With GGA-PBE, we obtain for a two-dimensional structure of ZrTiSn₂S₈ (in-plane ε_xx = ε_yy = +2%) an ionisation energy of 6.6 eV. With r²SCAN, we obtain for a two-dimensional structure of SnGeO₂ an ionisation energy of 5.7 eV.